Crystal & Space group & Case & Theory & Remark & Result \\
\hline
ThPtAl & P31m & neutral Pt vacancy (9-fold site), 54-atom cell & DFT-HSE06 & - & density of states within about 0.4 eV of the Fermi level 0.393 states/eV per atom \\
Fe2P-type Pt$_{2}$Ge & P-62m & Pd$_\text{Pt}$ (10-fold site), 8.33% Pd-doped & optPBE-vdW & doubtful & density of states within about 0.4 eV of the Fermi level 0.275 states/eV per atom \\
A15 Mo$_{3}$Ge & - & W$_\text{Mo}$, 4.17% W-doped & DFT-PBEsol & - & density of states within about 0.4 eV of the Fermi level 0.504 states/eV per atom \\
La4SbSe3 & I4/mmm & - & DFT-PBEsol & - & density of states within about 0.4 eV of the Fermi level 0.563 states/eV per atom \\
Y6As3TeS2 & C2/m & neutral S vacancy, 36-atom cell & HISS & - & density of states within about 0.4 eV of the Fermi level 0.295 states/eV per atom \\
Heusler NbCo$_{2}$Al & Fm-3m & Ni$_\text{Co}$, substitution level 1/16 & optB88-vdW & - & density of states within about 0.4 eV of the Fermi level 0.587 states/eV per atom; spin polarisation near the Fermi level 10.38 %; net spin moment of the cell 14.36 μB; largest spin moment on one atom 1.004 μB \\
WRh3 & P63/mmc & Ga substituting for W, 16.7% Ga & r²SCAN+SOC & - & density of states within about 0.4 eV of the Fermi level 0.685 states/eV per atom \\
Ca2Pt3PdAl4 & P-4m2 & - & DFT-r2SCAN & - & density of states within about 0.4 eV of the Fermi level 0.450 states/eV per atom \\
Nb & - & Ru$_\text{Nb}$, substitution level 1/32 & DFT-HSE06 & - & density of states within about 0.4 eV of the Fermi level 1.126 states/eV per atom \\
Ag1 Ge1 Si2 Sr2 & Fmmm & Al$_\text{Si}$, substitution level 1/8 & DFT-PBEsol & - & density of states within about 0.4 eV of the Fermi level 0.297 states/eV per atom \\
Au1 Hf3 N1 & Pm-3m & - & DFT-r2SCAN & - & density of states within about 0.4 eV of the Fermi level 0.509 states/eV per atom \\
Mo1 Sn3 Te10 V1 & Cm & - & DFT-PBEsol & - & density of states within about 0.4 eV of the Fermi level 0.619 states/eV per atom; spin polarisation near the Fermi level 9.95 %; largest spin moment on one atom 1.057 μB \\
Sb3 Se2 Te2 & C2/m & S$_\text{Te}$, 8.33% S-doped & DFT-r2SCAN & doubtful: the cells may differ in a second way, such as a distortion that only some of them made, so their differences needn't come from the stated change & density of states within about 0.4 eV of the Fermi level 0.295 states/eV per atom \\
Zr3Fe4In & C2/m & - & DFT-r2SCAN & - & density of states within about 0.4 eV of the Fermi level 0.801 states/eV per atom \\
RuO2 & Pa-3 & Se substituting for Ru, 12.5% Se & r²SCAN+D3(BJ) & - & density of states within about 0.4 eV of the Fermi level 0.516 states/eV per atom \\
LuPt5P & P4/mmm & - & DFT-r2SCAN & - & density of states within about 0.4 eV of the Fermi level 0.235 states/eV per atom \\
Cu1 O4 Se1 & Pnma & N$_\text{O}$ (1-fold site), substitution level 1/32 & DFT-r2SCAN & - & density of states within about 0.4 eV of the Fermi level 0.109 states/eV per atom; spin polarisation near the Fermi level -90.97 %; net spin moment of the cell 9 μB; largest spin moment on one atom 0.836 μB \\
As1 La2 Sb1 & R-3m & Se$_\text{As}$, substitution level 1/7 & DFT-r2SCAN & doubtful: the average over energy may be far from the value at the Fermi level itself, and can even change the other way & density of states within about 0.4 eV of the Fermi level 0.159 states/eV per atom \\
Ga3 U1 & Pm-3m & neutral B$_\text{i}$, supercell of 32 atoms & DFT (LDA) & - & density of states within about 0.4 eV of the Fermi level 1.300 states/eV per atom; net spin moment of the cell 0.000 μB; largest spin moment on one atom 1.729 μB \\
Ca1 O6 Pb2 Ru1 & P2$_{1}$/c & - & DFT-r2SCAN & - & density of states within about 0.4 eV of the Fermi level 0.213 states/eV per atom; spin polarisation near the Fermi level 66.35 %; largest spin moment on one atom 1.568 μB \\
Ga1 Mg1 Ni1 Sr1 & R3m & La$_\text{Sr}$, substitution level 1/8 & r²SCAN+SOC & - & density of states within about 0.4 eV of the Fermi level 0.624 states/eV per atom \\
Pd9 Ta2 Zn1 & P4/mmm & Ti$_\text{Ta}$, substitution level 1/8 & DFT-r2SCAN & doubtful & density of states within about 0.4 eV of the Fermi level 0.213 states/eV per atom \\
Cu1 Ga1 Pd2 Sc4 & R-3m & - & DFT-r2SCAN & - & density of states within about 0.4 eV of the Fermi level 0.609 states/eV per atom \\
FeGe2 & I4/mcm & Mg substituting for Ge, 1 in 16 & DFT-HSE06 & - & density of states within about 0.4 eV of the Fermi level 0.225 states/eV per atom; spin polarisation near the Fermi level 17.89 %; net spin moment of the cell 15.87 μB; largest spin moment on one atom 2.487 μB \\
C5 Ta2 Zr4 & C2/m & - & DFT-HSE06 & - & density of states within about 0.4 eV of the Fermi level 0.230 states/eV per atom \\
N1 Ta1 Ti1 & P3m1 & P$_\text{N}$, substitution level 1/9 & DFT-r2SCAN & - & density of states within about 0.4 eV of the Fermi level 0.323 states/eV per atom \\
SrRh6Sn3As & P-6m2 & - & HSE12s & - & density of states within about 0.4 eV of the Fermi level 0.349 states/eV per atom \\
Al1 Ge3 La2 Pt4 & P-4m2 & neutral V$_\text{Pt}$ (site 3 of 3), supercell of 30 atoms & r²SCAN+SOC & - & density of states within about 0.4 eV of the Fermi level 0.532 states/eV per atom \\
Pt4 S1 Se3 & Pm-3m & - & DFT-HSE06 & - & density of states within about 0.4 eV of the Fermi level 0.370 states/eV per atom \\
Fe1 Mn1 Si2 & P2$_{1}$ & neutral Si$_\text{Fe}$, supercell of 32 atoms & DFT-r2SCAN & doubtful & density of states within about 0.4 eV of the Fermi level 0.453 states/eV per atom; spin polarisation near the Fermi level -22.77 %; net spin moment of the cell 16.14 μB; largest spin moment on one atom 2.485 μB \\
corundum-type Ti$_{2}$O$_{3}$ & - & Cr$_\text{Ti}$, 12.5% Cr-doped & DFT-PBEsol & - & density of states within about 0.4 eV of the Fermi level 0.556 states/eV per atom; spin polarisation near the Fermi level 6.67 %; net spin moment of the cell 2.346 μB; largest spin moment on one atom 2.120 μB \\
Cu3 In1 & Immm & - & DFT-HSE06 & - & density of states within about 0.4 eV of the Fermi level 0.213 states/eV per atom \\